With r2SCAN ΔSCF on r2SCAN+rVV10 geometries, we obtain for a surface Co atom (bonded to 9 Co, and to Cl and Sn of the adsorbate; 0.1 Å above the adsorbate-free surface's top heavy atom) beside reacted SnCl4 (split into Sn (on Co) and 4 × Cl (on Co)) on clean (0001) surface of cobalt (adsorbate coverage of 1.19 per nm²) (remark: its lab check passed, but had no case like this; its calibration, in a metal, may not carry over; other products may be lower; about the mean of a spin-split line) an EB(Co 2p3/2) (EF = 0, calibrated to one experimental line) of 778.27 eV.